Computed values

r2SCAN meta-GGA predicts that Sb substituting for Si in Fe$_{2}$Si (P$\bar{3}$m1) (25% Sb doping) has a lattice parameter a of 4.020 angstrom, a lattice constant c of 5.250 angstrom, a mean dopant-site bond length (CN = 8) of 2.652 angstrom and a change in average atomic volume of 15.48 %.
vdW-DF3-opt2 predicts that Zn$_{4}$Ge$_{4}$TeSe$_{3}$ (P3m1) has a V/N of 20.5 Å^3/atom.
r2SCAN0 gives Sn substituting for Ga in GaNbO4 (C2/m) (1 in 6) a theoretical widest band gap in the vicinity of the Fermi level of 3.879 eV, a theoretical E$_{LUMO}$ − E$_{HOMO}$ of 2.525 eV, a cell spin magnetic moment of 1 Bohr magnetons and a highest spin magnetic moment among all atomic sites of 0.450 Bohr magnetons.
BEEF-vdW gives a neutral vacancy on the Ag sublattice (next to 8 Ag and 4 Pd) in Pd$_{2}$Ag$_{5}$ (P$\bar{1}$) (28-site supercell) an average DOS within approximately ±0.4 eV of the Fermi level of 0.287 states/eV per atom.